Calculations on a film, in (010) orientation, of ScAsTe (about 8 Å thick (on the ordered crystal's own axes), with P for the outermost As) with GGA-PBEsol yield a work function φ of 4.4 eV. With r2SCAN+SOC, we obtain for a (100) slab of HfNb2N in P4/nmm (9.7 Å film) a work function φ of 3.5 eV. Calculations on a (010) slab of Rh5Sn in C2/m (3.9 Å film) with GGA-PBEsol yield a work function φ of 5.1 eV. Calculations on a film, in (100) orientation, of MgScZr (about 8 Å thick, with Li for the outermost Mg) with r²SCAN yield a work function φ of 3.1 eV. With r²SCAN, we obtain for a (001) slab of SrPd4Si2 in P42/mnm (5.6 Å film) a work function φ of 3.7 eV. Calculations on a (100) slab of RuIn3 in P42/mnm (10.5 Å film) with r2SCAN+rVV10 yield a work function φ of 4.1 eV. With r2SCAN+SOC, we obtain for the (110) surface of ZrCu2In in Fm-3m (9.0 Å film) a work function φ of 4.5 eV. With GGA-PBEsol, we obtain for the (101) surface of Ca2LaZn3 in P4/mmm (10.3 Å film) a work function φ of 3.1 eV.